Computed values

crystal  space group  functional  formation energy per atom [eV/atom]
CaBe8Cd7Ge16P32  I-4  r2SCANh  -0.23
orthorhombic intermetallic ErCoSn  No. 62  r²SCAN  -0.50